Calculated properties

[GGA-PBEsol] Ba2TaO4 in I4/mmm, -1.6% uniaxial strain along [001]: volume = 15.6 Å³/atom